Simulation summary

| Compound | Symmetry | Case | Functional | E$_{form}$ [eV atom⁻¹] |
|---|---|---|---|---|
| PbTlSr$_{6}$ | Pmm2 | no spin | r2SCAN | -0.27 |
| Sc2Rh4PbBi | P4/mmm | - | PBEsol | -0.61 |